Computed values

Q: What does r²SCAN give for RbCr$_{2}$MoO$_{8}$ [P3m1]?
A: The atomic volume is 17 A^3/atom.

Task: estimate the r²SCAN result for lanthanum zirconate (La$_{2}$Zr$_{2}$O$_{7}$) [Fd-3m].
Answer: ρ$_{calc}$ 6.01 g/cm3, energy above the lowest-energy combination of other phases -57 meV atom⁻¹ and cohesive energy E$_{c}$ 7.36 eV atom⁻¹
In experiments on it, the density is 6 g/cm³ (pyrochlore, theoretical density from XRD lattice parameter, X-ray diffraction).